Computed values

compound & symmetry & system & method & result \\
\hline
rhombohedral Ti$_{3}$NiS$_{6}$ & R$\bar{3}$, #148 & -1.5% uniaxial strain along [1-100] & PBEsol+DMFT & maximum long-time d-shell magnetic moment in the paramagnetic phase 0.306 μ_B; max. instantaneous d moment 1.504 μ_B; quasiparticle mass enhancement 1/Z 1.438 \\
Y2CoNi3Si4 & P-4m2 & +1% biaxial strain in the (100) plane & PBEsol+DMFT & maximum long-time d-shell magnetic moment in the paramagnetic phase 0.343 μ_B; max. instantaneous d moment 1.424 μ_B; quasiparticle mass enhancement 1/Z 1.293 \\
tetragonal Co$_{2}$Al$_{2}$Cu$_{3}$ & I4mm, #107 & - & PBEsol+DMFT & maximum long-time d-shell magnetic moment in the paramagnetic phase 1.141 μ_B; max. instantaneous d moment 1.670 μ_B; quasiparticle mass enhancement 1/Z 2.888 \\
cubic NiZnAs & F$\bar{4}$3m, #216 & - & PBEsol+DMFT & maximum long-time d-shell magnetic moment in the paramagnetic phase 0.043 μ_B; max. instantaneous d moment 0.944 μ_B; quasiparticle mass enhancement 1/Z 1.153 \\
MgMnZn2N & P4/mmm & on the lattice of MgMnNi2N & PBEsol+DMFT & maximum long-time d-shell magnetic moment in the paramagnetic phase 1.635 μ_B; max. instantaneous d moment 2.367 μ_B; quasiparticle mass enhancement 1/Z 3.001 \\
tetragonal CrPt$_{6}$Cu & I4/mmm, #139 & - & PBEsol+DMFT & maximum long-time d-shell magnetic moment in the paramagnetic phase 3.400 μ_B; max. instantaneous d moment 3.675 μ_B \\
rhombohedral Fe$_{3}$IrSi$_{4}$ & R3, #146 & - & PBEsol+DMFT & maximum long-time d-shell magnetic moment in the paramagnetic phase 0.450 μ_B; max. instantaneous d moment 1.653 μ_B; quasiparticle mass enhancement 1/Z 1.637 \\
rhombohedral Y$_{3}$MnFeSb$_{3}$O$_{14}$ & R$\bar{3}$m, #166 & - & PBEsol+DMFT & maximum long-time d-shell magnetic moment in the paramagnetic phase 4.829 μ_B; max. instantaneous d moment 4.846 μ_B \\